Computed values

GGA-PBEsol run on K2Na2OSe (P4mm), (100) in-plane biaxial strain of -1.6% finished: lowest optical phonon at the zone centre (negative if imaginary) = -44.21 cm⁻¹, mean electronic relative permittivity = 3.781, long-wavelength refractive index (mean over directions) = 1.945
GGA-PBEsol run on Al7NP3As3 (R3m) finished: lowest optical phonon at the zone centre (negative if imaginary) = 42.49 cm⁻¹
PET-MAD-S 1.6 (machine-learned potential) run on GaAuBi2 (R3m) finished: lowest optical phonon at the zone centre (negative if imaginary) = 28.45 cm⁻¹
GGA-PBEsol run on HfPdZn2 (F-43m) finished: lowest optical phonon at the zone centre (negative if imaginary) = 127.1 cm⁻¹
MACE-MPA-0+D3(BJ) (machine-learned potential) run on AgMn2InTe4 (I-42m), +0.75% biaxial strain in the (001) plane finished: lowest optical phonon at the zone centre (negative if imaginary) = 34.76 cm⁻¹
GGA-PBEsol run on Ti2PdAu3 (P4mm), lattice parameters set to Zr2PdAu3 values finished: lowest optical phonon at the zone centre (negative if imaginary) = 46.71 cm⁻¹
PET-OMAD-S+D3(BJ) (machine-learned potential) run on B4PAsSb2 (R3m), +1% axial strain along [11-20] at fixed cross-section finished: lowest optical phonon at the zone centre (negative if imaginary) = 75.25 cm⁻¹
GGA-PBEsol run on WV2B6 (P6/mmm) finished: lowest optical phonon at the zone centre (negative if imaginary) = 139.6 cm⁻¹, resistivity from phonons at 300 K (in the basal plane) = 20.55 μΩ cm, resistivity from phonons at 300 K (along c) = 15.02 μΩ cm, electron-phonon coupling constant λ = 0.770, electrons' mean free path at 300 K = 4.180 nm
GGA-PBEsol run on RbAcTe2 (P63/mmc) finished: lowest optical phonon at the zone centre (negative if imaginary) = 23.01 cm⁻¹, mean electronic relative permittivity = 5.859, long-wavelength refractive index (mean over directions) = 2.421, birefringence (extraordinary less ordinary index) = -0.297
GGA-PBEsol run on YAl2 (P6/mmm), (0001) in-plane biaxial strain of +1% finished: lowest optical phonon at the zone centre (negative if imaginary) = 155.2 cm⁻¹
r²SCAN run on W2InGaO8 (Imm2), at 6 GPa finished: lowest optical phonon at the zone centre (negative if imaginary) = 85.91 cm⁻¹
r²SCAN run on InAl3P4 (Pmm2) finished: lowest optical phonon at the zone centre (negative if imaginary) = 85.15 cm⁻¹, mean electronic relative permittivity = 7.829, long-wavelength refractive index (mean over directions) = 2.798
PET-OMAD-S (machine-learned potential) run on Mg2Zn3S4Te (R3m) finished: lowest optical phonon at the zone centre (negative if imaginary) = 29.50 cm⁻¹, mean lattice thermal conductivity at 300 K = 5.308 W/(m K), lattice thermal conductivity across the c axis at 300 K = 6.807 W/(m K), lattice thermal conductivity along the c axis at 300 K = 2.312 W/(m K), mean lattice thermal conductivity at 300 K with a single isotope of each element = 5.485 W/(m K)
GGA-PBEsol run on In2LuAlS6 (R3), on the lattice of Y2LuAlS6 finished: lowest optical phonon at the zone centre (negative if imaginary) = 69.13 cm⁻¹, mean electronic relative permittivity = 8.354, long-wavelength refractive index (mean over directions) = 2.890
HSE run on TiCu3 (Pm-3m), on the lattice of TiPd3 (remark: doubtful) finished: lowest optical phonon at the zone centre (negative if imaginary) = 86.13 cm⁻¹
GGA-PBEsol run on PtNi3 (R-3m) finished: lowest optical phonon at the zone centre (negative if imaginary) = 77.86 cm⁻¹
SevenNet-l3i5 (machine-learned potential) run on Rb2SF4Br2 (I4/mmm) finished: lowest optical phonon at the zone centre (negative if imaginary) = 12.36 cm⁻¹
GGA-PBEsol run on ZrWTiN2 (Cc) finished: lowest optical phonon at the zone centre (negative if imaginary) = 134.7 cm⁻¹
MACE-MPA-0 (machine-learned potential) run on MnAl (Pm-3m), +1.6% (110) biaxial strain, out-of-plane dimension fixed finished: lowest optical phonon at the zone centre (negative if imaginary) = 247.2 cm⁻¹
GGA-PBEsol run on chalcopyrite MgSiAs2 (I-42d), +1.5% biaxial strain in the (001) plane finished: lowest optical phonon at the zone centre (negative if imaginary) = 73.45 cm⁻¹
GFN1-xTB (tight binding) run on rhombohedral WS2, sheared by +2.25% between the [11-20] and [0001] axes (remark: doubtful: it relaxed to a cell whose proportions differ from the given one's by over 8%) finished: lowest optical phonon at the zone centre (negative if imaginary) = 309.3 cm⁻¹
r²SCAN run on VMoN (P4/nmm) finished: lowest optical phonon at the zone centre (negative if imaginary) = 141.7 cm⁻¹
GGA-PBEsol run on Ca2Mg3Zn (R-3m) finished: lowest optical phonon at the zone centre (negative if imaginary) = 71.45 cm⁻¹, resistivity from phonons at 300 K (in the basal plane) = 16.40 μΩ cm, resistivity from phonons at 300 K (along c) = 15.34 μΩ cm, electron-phonon coupling constant λ = 0.411, electrons' mean free path at 300 K = 8.348 nm
HSE run on AlCoRuNi (Pmmm) (remark: doubtful) finished: lowest optical phonon at the zone centre (negative if imaginary) = 154.1 cm⁻¹